{"compound": "ordered In0.2Ga0.8As0.4Sb0.6", "space_group": "F222", "method": "r²SCAN", "calculated gap between filled and empty levels [eV]": 0.100}
{"compound": "Ba3CaSe4", "space_group": "Cmmm", "system": "Sb substituting for Se (next to 5 Ba and 1 Ca), 1 in 16", "method": "GW (G₀W₀@r2SCAN)", "calculated gap between filled and empty levels [eV]": 1.036}
{"compound": "AgAlHg2Te4", "space_group": "I-42m", "system": "Pt dopant on an Ag site (PtAg), 1 out of 4", "method": "DFT-LDA", "calculated gap between filled and empty levels [eV]": 0.000}
{"compound": "ordered In0.75Al0.25As0.25Sb0.75", "space_group": "Pmm2", "system": "Ge dopant on an Al site (GeAl), 1 out of 4", "method": "GGA-PBEsol", "calculated gap between filled and empty levels [eV]": 0.000}
{"compound": "NiTi2O5", "space_group": "Cmcm", "system": "neutral O vacancy (next to 2 Ni and 2 Ti), 48-atom cell", "method": "HSE", "calculated gap between filled and empty levels [eV]": 0.176, "net spin moment of the cell [μB]": 10, "largest spin moment on one atom [μB]": 1.729}
{"compound": "chalcopyrite AgInTe2", "system": "Ge dopant on an In site (GeIn), 12.5% Ge-doped", "method": "r²SCAN", "calculated gap between filled and empty levels [eV]": 0.000}
{"compound": "Rb4IrO4", "space_group": "C2/m", "system": "neutral O vacancy, 36-atom cell", "method": "HSE", "calculated gap between filled and empty levels [eV]": 0.842, "net spin moment of the cell [μB]": 8, "largest spin moment on one atom [μB]": 1.431}
{"compound": "ordered HfSe0.5Te1.5", "space_group": "P-3m1", "system": "neutral Hf self-interstitial (Hf_i), 36 atoms/cell", "method": "rVV10", "calculated gap between filled and empty levels [eV]": 0.000}
{"compound": "stannite-type Cu2HgSnTe4", "system": "Ge dopant on a Hg site (GeHg), 1 out of 4", "method": "DFT-LDA", "calculated gap between filled and empty levels [eV]": 0.000}
{"compound": "PtSe10Sn4", "space_group": "P-3m1", "system": "neutral vacant Sn site (VSn) (site 2 of 2), 45 atoms/cell", "method": "HSE", "remark": "doubtful: the cell's symmetry or starting geometry may have kept it from a lower structure", "calculated gap between filled and empty levels [eV]": 0.031}
{"compound": "MgTe6Zn5", "space_group": "P3m1", "system": "Ga dopant on a Zn site (GaZn) (site 2 of 5), 1 out of 15", "method": "HSE", "calculated gap between filled and empty levels [eV]": 0.000}
{"compound": "Mg3In2Ge3N8", "space_group": "P-4", "system": "Na substituting for Mg (site 1 of 2), 1 in 6", "method": "GGA-PBEsol", "calculated gap between filled and empty levels [eV]": 0.478}